Simulation summary

1. LaVO$_{4}$ (space group #125), at 1.5 GPa: HSE06 calculated lowest direct band-gap energy E$_{dir}$ 4.099 eV
2. PbGe$_{3}$Se$_{2}$Te$_{2}$ (space group #8): TASK calculated lowest direct band-gap energy E$_{dir}$ 0.901 eV